Simulation summary

InGaO3 (space group Cmc21), +1.5% uniaxial strain along [100]; MACE-MPA-0+D3(BJ) (machine-learned potential); strain energy per atom 1.535 meV/atom; σ (uniaxial, tension positive) 2.556 GPa
YScIn2N4 (space group C2/m), -2.4% biaxial strain in the (001) plane; PBEsol; strain energy per atom 16.35 meV/atom; average in-plane stress (tensile positive) -9.124 GPa
IGZO (space group R3m), +1.5% uniaxial strain along [1-100], other dimensions held; PBEsol; strain energy per atom 2.034 meV/atom; σ (uniaxial, tension positive) 3.667 GPa
strontium hafnate (space group Cmcm), -1.5% biaxial strain in the (001) plane; optB88-vdW; strain energy per atom 5.768 meV/atom; average in-plane stress (tensile positive) -4.576 GPa
Si5C (space group P-6m2), -2% uniaxial strain along [1-100]; PET-OMAD-S (machine-learned potential); strain energy per atom 2.878 meV/atom; σ (uniaxial, tension positive) -2.820 GPa
copper(III) fluoride (space group P6322), -3% biaxial strain in the (10-10) plane; GAM; strain energy per atom 8.618 meV/atom; average in-plane stress (tensile positive) -3.767 GPa
BaP3 (space group C2/m), +3% biaxial strain in the (100) plane; PET-OMat-S (machine-learned potential); strain energy per atom 9.706 meV/atom; average in-plane stress (tensile positive) 1.927 GPa
Sb3AlNAs3 (space group Cm), +3% biaxial strain in the (001) plane; r2SCAN (remark: doubtful: it relaxed to a cell whose proportions differ from the given one's by over 8%); strain energy per atom 8.254 meV/atom; average in-plane stress (tensile positive) 1.552 GPa
In3AlO6 (space group P-6m2), +1.6% uniaxial strain along [11-20]; PBEsol; strain energy per atom 1.278 meV/atom; σ (uniaxial, tension positive) 2.249 GPa
Heusler NbRu2Al, -0.8% uniaxial strain along [001]; SevenNet-0 (machine-learned potential); strain energy per atom 0.421 meV/atom; σ (uniaxial, tension positive) -1.137 GPa
wurtzite aluminum nitride (space group P63mc), -1.6% biaxial strain in the (11-20) plane; r2SCAN; strain energy per atom 7.382 meV/atom; average in-plane stress (tensile positive) -6.855 GPa
lithium iodide (space group P-3m1), +0.5% uniaxial strain along [1-100]; rev-vdW-DF2; strain energy per atom 0.032 meV/atom; σ (uniaxial, tension positive) 0.064 GPa
h-boron nitride (space group P63/mmc), +0.5% uniaxial strain along [11-20]; GFN1-xTB (tight binding); strain energy per atom 0.552 meV/atom; σ (uniaxial, tension positive) 3.791 GPa
h-TiAl2, +6.75% shear strain between [100] and [001]; MACE-MPA-0 (machine-learned potential); strain energy per atom 25.69 meV/atom; τ 7.771 GPa
AgInGa4S4Se4 (space group P-42m), +2.25% shear strain between [110] and [001]; PBEsol; strain energy per atom 0.713 meV/atom; τ 0.435 GPa
B2PSb (space group R3m), +1.5% biaxial strain in the (0001) plane; r2SCAN; strain energy per atom 6.455 meV/atom; average in-plane stress (tensile positive) 4.594 GPa
MgZn5S3Se3 (space group P3m1), +2.4% biaxial strain in the (0001) plane, other dimensions held; r2SCAN; strain energy per atom 11.84 meV/atom; average in-plane stress (tensile positive) 3.457 GPa
PbSnSeS (space group Pmm2), +3% biaxial strain in the (100) plane, other dimensions held; AM05; strain energy per atom 14.12 meV/atom; average in-plane stress (tensile positive) 2.671 GPa
Ir3Ga2Al (space group P4/mmm), +0.75% biaxial strain in the (001) plane; TM; strain energy per atom 1.866 meV/atom; average in-plane stress (tensile positive) 2.707 GPa
silicon carbide (space group Imm2), +3% biaxial strain in the (001) plane; r2SCAN; strain energy per atom 31.21 meV/atom; average in-plane stress (tensile positive) 14.15 GPa
Al2SSe2 (space group Cc), +1% biaxial strain in the (010) plane; LDA; strain energy per atom 0.967 meV/atom; average in-plane stress (tensile positive) 0.729 GPa
magnesium aluminate spinel (space group Fd-3m), -3% biaxial strain in the (110) plane, other dimensions held; PET-OMAD-S (machine-learned potential); strain energy per atom 25.43 meV/atom; average in-plane stress (tensile positive) -15.19 GPa
SeTe2 (space group P1), -1% biaxial strain in the (001) plane; LDA; strain energy per atom 2.368 meV/atom; average in-plane stress (tensile positive) -1.383 GPa
SrLaPSe (space group R3m), +1.6% biaxial strain in the (0001) plane; PBEsol; strain energy per atom 4.569 meV/atom; average in-plane stress (tensile positive) 1.587 GPa
NaCl-type lanthanum monoxide, -3% biaxial strain in the (001) plane; CHGNet 0.3.0 (machine-learned potential); strain energy per atom 6.873 meV/atom; average in-plane stress (tensile positive) -2.103 GPa
Hf2PtSe3Te3 (space group Cm), -3% uniaxial strain along [010], other dimensions held; rVV10; strain energy per atom 8.228 meV/atom; σ (uniaxial, tension positive) -3.259 GPa
tetragonal strontium carbide (space group I4/mmm), -4.5% biaxial strain in the (001) plane; r2SCAN; strain energy per atom 34.21 meV/atom; average in-plane stress (tensile positive) -7.086 GPa
HfZrS3Te (space group Cm), -0.75% biaxial strain in the (100) plane; HSE06+D3(BJ); strain energy per atom 1.284 meV/atom; average in-plane stress (tensile positive) -1.162 GPa
BeCdSn2SbAs3 (space group Cm), -3.6% biaxial strain in the (001) plane; SG4; strain energy per atom 18.05 meV/atom; average in-plane stress (tensile positive) -3.178 GPa
YScV2O8 (space group I-4), +1.5% biaxial strain in the (001) plane; PBEsol; strain energy per atom 4.412 meV/atom; average in-plane stress (tensile positive) 4.189 GPa
α-gallium nitride, +2.4% uniaxial strain along [1-100]; Stillinger-Weber (force field); strain energy per atom 5.744 meV/atom; σ (uniaxial, tension positive) 6.737 GPa
indium monosulfide (space group Pnnm), +0.5% biaxial strain in the (001) plane; r2SCAN; strain energy per atom 0.335 meV/atom; average in-plane stress (tensile positive) 0.426 GPa